Calculated properties

[r2SCAN+rVV10] BiOBr(001) on cubic ZnS(110): work of separation = 0.185 J/m², minimum distance across the interface d_min = 3.47 Å, interface dipole Δ = 0.0292 eV